DFT results

DFT-HSE06 predicts that interstitial Fe near the interface of SiO2 on Si(001) (model 2) (1.5 Å into the Si from interface 1, bonded to 4 O at charge +2, bonded to 6 Si at charge -2) (remark: one site in one model; the defect moves or rebonds away from this site; its depth differs with its charge) has a net spin polarization N↑ − N↓ in charge state +2 of 4 Bohr magnetons, a nearest-neighbor distance of the Fe atom, to O, charge state +2 of 2.081 angstrom, an IAO atomic charge of Fe for the defect in charge state +2 of 1.43 e and a maximum Hirshfeld spin moment on a single atom (Fe), charge state +2 of 3.72 Bohr magnetons.
DFT-HSE06 gives a regular C-C bond with added S near the interface of SiO2 on the polar faces of 4H-SiC (model 4) (1.1 Å into the 4H-SiC from interface 1, the Si face, (0001), of 4H-SiC against SiO2) (remark: one site in one model) a net spin polarization N↑ − N↓ in charge state -2 of 0.00 Bohr magnetons, a nearest-neighbor distance of the S atom, to C, charge state -2 of 1.792 angstrom and an IAO atomic charge of S for the defect in charge state -2 of -0.32 e.
DFT-HSE06 gives hydrogen interstitial near the heterointerface of an amorphous La2O3 film on amorphous SiO2 (interface 2, depth 1.6 Å into a-La2O3, CN(La) = 1 and CN(O) = 1 for charge +1, CN(La) = 3 for charge -1) (remark: one site in one model) a net spin polarization N↑ − N↓ in charge state +1 of 0.00 Bohr magnetons, a nearest-neighbor distance of the H atom, to O, charge state +1 of 0.968 angstrom and an IAO atomic charge of H for the defect in charge state +1 of 0.36 e.
DFT-HSE06 gives Fe adatom on free-standing monolayer 2H-MoSe2 (remark: such sites, shapes and spins missed their lab check) a μ_spin, net, at charge +1 of 3 Bohr magnetons, a d(Fe–Se) to the nearest neighbour at q = +1 of 2.43 angstrom, a height of iron above the surface atomic plane of the 2D layer (charge state +1) of 1.45 angstrom, a Bader charge on Fe (q = +1) of 0.69 e, a μ_spin, net, at charge 0 of 4 Bohr magnetons and a d(Fe–Se) to the nearest neighbour at q = 0 of 2.46 angstrom.
DFT-HSE06 predicts that an O vacancy decorated with 2 H atoms in the interfacial region of HfO2 on Ge(001) (a-HfO2, 0.4 Å from interface 1 = upper Ge(001) surface in contact with HfO2) (remark: one site in one model) has a net spin polarization N↑ − N↓ in charge state +4 of 0.00 Bohr magnetons.
DFT-HSE06 gives the F-decorated V_O near the interface of SiO2 on Si0.75Ge0.25(001) strained to match Si (d_int = 0.4 Å (in a-SiO2, from interface #1)) (remark: one site in one model; its depth differs with its charge) a net spin polarization N↑ − N↓ in charge state -1 of 0.00 Bohr magnetons, a nearest-neighbor distance of the F atom, to Si, charge state -1 of 1.586 angstrom and an IAO atomic charge of F for the defect in charge state -1 of -0.55 e.
DFT-HSE06 predicts that (V_N + F) near the interface of polar-oriented Al0.25Ga0.75N with overlying Si3N4 (3.9 Å inside Al0.25Ga0.75N from interface 1, where its (0001) metal face meets Si3N4) (remark: one site in one model) has a net spin polarization N↑ − N↓ in charge state +1 of 1 Bohr magnetons, a nearest-neighbor distance of the F atom, to Ga, charge state +1 of 2.012 angstrom, an IAO atomic charge of F for the defect in charge state +1 of -0.42 e and a maximum Hirshfeld spin moment on a single atom (Ga), charge state +1 of 0.36 Bohr magnetons.
DFT-HSE06 predicts that a near-interface V_N–O defect in the SiO2/GaN(1-100) stack (0.5 Å from interface 1 on the GaN side) (remark: one site in one model) has a net spin polarization N↑ − N↓ in charge state -1 of 0.00 Bohr magnetons, a nearest-neighbor distance of the O atom, to Si, charge state -1 of 1.668 angstrom and an IAO atomic charge of O for the defect in charge state -1 of -0.81 e.
DFT-HSE06 predicts that an O vacancy with Mg in place of Hf beside it near the interface of monoclinic HfO2(001) on amorphous SiO2 (defect depth 0.2 Å from interface 1, host m-HfO2) (remark: one site in one model) has a net spin polarization N↑ − N↓ in charge state -2 of 0.00 Bohr magnetons.
DFT-HSE06 predicts that a vacant O site with 2 N occupying 2 adjacent O sites, near the amorphous Al2O3/amorphous InGaZn4O7 interface (d_int = 0.1 Å (in a-Al2O3, from interface #1)) (remark: one site in one model; involves a charge at which two N have bonded as N2 or its anion; the defect moves or rebonds away from this site) has a net spin polarization N↑ − N↓ in charge state +5 of 1 Bohr magnetons and a maximum Hirshfeld spin moment on a single atom (N), charge state +5 of 0.40 Bohr magnetons.
DFT-HSE06 predicts that Ga adatom on free-standing monolayer 2H-MoTe2 (remark: may be a broken-symmetry spin state; such sites, shapes and spins missed their lab check) has a μ_spin, net, at charge 0 of 1 Bohr magnetons.
DFT-HSE06 predicts that a Si dangling bond (backed by three N) with Sb in place of the Si near the interface of Si3N4 on the polar faces of GaN (5.1 Å into the amorphous Si3N4 from interface 2, the N face, (000-1), of GaN against Si3N4) (remark: one site in one model) has a net spin polarization N↑ − N↓ in charge state -2 of 0.00 Bohr magnetons, a nearest-neighbor distance of the Sb atom, to N, charge state -2 of 2.105 angstrom and an IAO atomic charge of Sb for the defect in charge state -2 of 0.61 e.
DFT-HSE06 predicts that an O vacancy complexed with NH near the o-Hf0.5Zr0.5O2(100)/a-SiO2 heterointerface (0.3 Å beyond interface 1, inside orthorhombic Hf0.5Zr0.5O2) (remark: one site in one model; the passivant doesn't stay bonded at the defect; its depth differs with its charge) has a net spin polarization N↑ − N↓ in charge state +5 of 1 Bohr magnetons and a maximum Hirshfeld spin moment on a single atom (N), charge state +5 of 0.48 Bohr magnetons.
DFT-HSE06 gives substitutional Zn on an Hf site near the amorphous HfO2/amorphous In3GaZn2O8 interface (6-coordinated site (all O) in amorphous HfO2, 1.7 Å away from interface 2) (remark: one site in one model) a net spin polarization N↑ − N↓ in charge state 0 of 0.00 Bohr magnetons, a nearest-neighbor distance of the Zn atom, to O, charge state 0 of 1.942 angstrom and an IAO atomic charge of Zn for the defect in charge state 0 of 1.54 e.
DFT-HSE06 gives interstitial O near the interface of HfO2/SiO2 on Si(001) (0.8 Å into the Si from interface 1, the upper (001) face of Si against SiO2, bonded to 2 Si at charge 0, bonded to 2 Si at charge -2) (remark: one site in one model; the defect moves or rebonds away from this site; its depth differs with its charge) a net spin polarization N↑ − N↓ in charge state -2 of 0.00 Bohr magnetons, a nearest-neighbor distance of the O atom, to Si, charge state -2 of 1.584 angstrom and an IAO atomic charge of O for the defect in charge state -2 of -0.92 e.
DFT-HSE06 gives V_Si near the Al2O3/Si(001) interface (0.4 Å into the Si from interface 2, the lower (001) face of Si against Al2O3, at a site bonded to 2 O + 2 Si) (remark: one site in one model) a net spin polarization N↑ − N↓ in charge state -1 of 1 Bohr magnetons, a minimum oxygen–oxygen separation across the vacancy in the -1 charge state of 3.07 angstrom and a maximum Hirshfeld spin moment on a single atom (Si), charge state -1 of 0.56 Bohr magnetons.
DFT-HSE06 predicts that interstitial O near the interface of HfO2 on Si(001) (0.9 Å into the amorphous HfO2 from interface 2, the lower (001) face of Si against HfO2, bonded to 1 Hf + 1 Si at charge 0, bonded to 1 Hf + 1 Si at charge -2) (remark: one site in one model) has a net spin polarization N↑ − N↓ in charge state -2 of 0.00 Bohr magnetons, a nearest-neighbor distance of the O atom, to Si, charge state -2 of 1.677 angstrom and an IAO atomic charge of O for the defect in charge state -2 of -0.84 e.
DFT-HSE06 gives hydrogen interstitial near the heterointerface of an amorphous Y2O3 film on amorphous SiO2 (on the a-Y2O3 side, 3.8 Å from interface 1, bonds: 1 O at charge +2, 3 Y at charge -1) (remark: one site in one model; its depth differs with its charge) a net spin polarization N↑ − N↓ in charge state -1 of 0.00 Bohr magnetons, a nearest-neighbor distance of the H atom, to Y, charge state -1 of 2.242 angstrom and an IAO atomic charge of H for the defect in charge state -1 of -0.34 e.
DFT-HSE06 gives O on N's site with added H near the interface of Al2O3 on GaN(0001) (6.2 Å from the Al2O3/N-face GaN(000-1) interface (interface 2), on the GaN side) (remark: one site in one model; the passivant doesn't stay bonded at the defect) a net spin polarization N↑ − N↓ in charge state +2 of 0.00 Bohr magnetons.
DFT-HSE06 predicts that C-for-O substitution with extra H near the interface of a-SiO2 capping a-InGaZnO4 (model 2) (d_int = 6.6 Å (in a-InGaZnO4, from interface #1)) (remark: one site in one model; the passivant doesn't stay bonded at the defect; its depth differs with its charge) has a net spin polarization N↑ − N↓ in charge state +5 of 0.00 Bohr magnetons.
HSE06+D3(BJ) gives the oxygen-vacancy–hydrogen complex near the interface of amorphous-HfO2-capped monolayer MoS2 (d_int = 1.1 Å (in a-HfO2, from interface #1)) (remark: one site in one model; its depth differs with its charge) a net spin polarization N↑ − N↓ in charge state -1 of 2 Bohr magnetons, a nearest-neighbor distance of the H atom, to Mo, charge state -1 of 1.982 angstrom, an IAO atomic charge of H for the defect in charge state -1 of -0.18 e and a maximum Hirshfeld spin moment on a single atom (Mo), charge state -1 of 0.69 Bohr magnetons.
DFT-HSE06 predicts that V_Al + 2 H near the a-Al2O3/a-InGaZnO4 interface (d_int = 1.8 Å (in a-Al2O3, from interface #1)) (remark: one site in one model) has a net spin polarization N↑ − N↓ in charge state -1 of 0.00 Bohr magnetons.
DFT-HSE06 gives a vacant O site near the interface of orthorhombic-phase HfO2(100) on amorphous Al2O3 (z = 0.1 Å into a-Al2O3 (z = 0 at interface 2), bonding neighbors: 2 Al, 2 Hf) (remark: one site in one model) a net spin polarization N↑ − N↓ in charge state -1 of 1 Bohr magnetons, a minimum aluminum–aluminum separation across the vacancy in the -1 charge state of 2.81 angstrom and a maximum Hirshfeld spin moment on a single atom (Hf), charge state -1 of 0.39 Bohr magnetons.
DFT-HSE06 gives oxygen interstitial near the heterointerface of an amorphous Al2O3 film on amorphous In3GaZn2O8 (depth 7.3 Å in a-In3GaZn2O8 from interface 2, q = +2: 1 In, 1 O and 1 Zn neighbours, q = -2: 2 In and 2 Zn neighbours) (remark: one site in one model) a net spin polarization N↑ − N↓ in charge state +2 of 0.00 Bohr magnetons, a nearest-neighbor distance of the O atom, to O, charge state +2 of 1.430 angstrom and an IAO atomic charge of O for the defect in charge state +2 of -0.53 e.